| formula | symmetry | system | method | remark | result |
|---|---|---|---|---|---|
| tetragonal TaRu | - | uniaxially strained by +0.75% along [001] | WC | - | reflectance at 589 nm 53.12 %; refractive index at a wavelength of 589 nm 4.383; imaginary part of the refractive index at 589 nm 2.901; refractive index at a wavelength of 193 nm 1.208; imaginary part of the refractive index at 193 nm 3.140 |
| orthorhombic Fe5Al3 | Cmmm, #65 | uniaxially strained by -0.75% along [001] | BEEF-vdW | doubtful | reflectance at 589 nm 58.49 %; refractive index at a wavelength of 589 nm 2.879; imaginary part of the refractive index at 589 nm 3.563; refractive index at a wavelength of 193 nm 1.881; imaginary part of the refractive index at 193 nm 1.853 |
| monoclinic PtMoO4 | P2/c, #13 | - | DFT-PBEsol | - | reflectance at 589 nm 41.38 %; refractive index at a wavelength of 589 nm 2.222; imaginary part of the refractive index at 589 nm 2.186; refractive index at a wavelength of 193 nm 1.992; imaginary part of the refractive index at 193 nm 1.556 |
| Pt5GaAs | P4/mmm | - | DFT-PBEsol | - | reflectance at 589 nm 64.53 %; refractive index at a wavelength of 589 nm 3.747; imaginary part of the refractive index at 589 nm 4.441; imaginary part of the refractive index at 193 nm 1.981 |
| tetragonal Ag5F4I | I4/m, #87 | - | DFT-PBEsol | - | reflectance at 589 nm 25.20 %; refractive index at a wavelength of 589 nm 2.967; imaginary part of the refractive index at 589 nm 0.361; refractive index at a wavelength of 193 nm 1.528; imaginary part of the refractive index at 193 nm 0.888 |
| BaYPt4 | F-43m | - | DFT-r2SCAN | - | reflectance at 589 nm 59.62 %; refractive index at a wavelength of 589 nm 2.805; imaginary part of the refractive index at 589 nm 3.647; refractive index at a wavelength of 193 nm 1.809; imaginary part of the refractive index at 193 nm 1.705 |
| hexagonal Cu6Sn2BiSb | P-6m2, #187 | - | OFR2 | - | reflectance at 589 nm 72.82 %; refractive index at a wavelength of 589 nm 1.957; refractive index at a wavelength of 193 nm 0.861; imaginary part of the refractive index at 193 nm 2.085 |
| trigonal Ti5TaSiC3 | P3m1, #156 | - | DFT-r2SCAN | - | reflectance at 589 nm 51.43 %; refractive index at a wavelength of 589 nm 3.146; imaginary part of the refractive index at 589 nm 2.953; refractive index at a wavelength of 193 nm 1.690; imaginary part of the refractive index at 193 nm 2.245 |
| orthorhombic NiCu3 | Pmm2, #25 | keeping the AuCu3 lattice | DFT-r2SCAN | - | reflectance at 589 nm 65.33 %; refractive index at a wavelength of 589 nm 2.089; imaginary part of the refractive index at 589 nm 3.815; refractive index at a wavelength of 193 nm 0.883; imaginary part of the refractive index at 193 nm 1.558 |
| cubic CoNi7 | Fm-3m, #225 | -1.5% biaxial strain in (001), no Poisson relaxation | DFT-PBEsol | - | reflectance at 589 nm 68.89 %; refractive index at a wavelength of 589 nm 2.438; imaginary part of the refractive index at 589 nm 4.418; refractive index at a wavelength of 193 nm 1.224; imaginary part of the refractive index at 193 nm 2.232 |
| orthorhombic K2Au2SnTe4 | C222, #21 | - | DFT-PBEsol | - | reflectance at 589 nm 36.48 %; refractive index at a wavelength of 589 nm 3.368; imaginary part of the refractive index at 589 nm 1.459; refractive index at a wavelength of 193 nm 1.441; imaginary part of the refractive index at 193 nm 2.049 |
| orthorhombic Ga2AlB2N5 | Imm2, #44 | +5.4% shear, axes [010] and [001] | HSE06+BSE | - | reflectance at 589 nm 15.96 %; refractive index at a wavelength of 589 nm 2.331 |